First-principles data

BiNi2Fe (space group C2/m) by r²SCAN+rVV10 => volume 17 Å³ per atom
CaBi2SiO6 (space group P212121) by r²SCAN+rVV10 => volume 14 Å³ per atom
Ru2SnSe4 (space group P1) by r²SCAN+rVV10 => volume 20 Å³ per atom
Co4MnW3B4 (space group Pm) by DFT-r2SCAN => volume 10 Å³ per atom
Al2Ba2Te5 (space group C2/c) by DFT-r2SCAN => volume 38 Å³ per atom
chalcopyrite MgGeAs2 by DFT-r2SCAN => volume 25 Å³ per atom
LaW2N3 (space group Cmmm) by DFT-r2SCAN => volume 13 Å³ per atom
NbGaO2F4 (space group Pc), spin polarisation off by r²SCAN+U+rVV10 => volume 13 Å³ per atom